DFT results

r2SCAN+U run on ZnCr2VO6 (space group P1) finished: elastic constant (C11) = 366 GPa, elastic constant (C12) = 166 GPa, elastic constant (C13) = 146 GPa, elastic constant (C22) = 339 GPa, elastic constant (C23) = 138 GPa, elastic constant (C33) = 306 GPa
r²SCAN run on orthorhombic zirconium nickel phosphide Zr2NiP (space group Amm2, #38) finished: calculated band gap = 0.00 eV